## (110) surface of CuCl, ligand transfer Cl* + Hacnac → acnac* + HCl (acnac = 4-iminopent-2-en-2-olate), which hands acnac to a top Cu atom (originally bonded to 3 Cl), 1.60 nm² cell
r²SCAN+rVV10 results
remark: the product has a lower form; the whole slab distorted, so it may not be the real surface
length of the new O-Cu bond in the product: 1.94 Å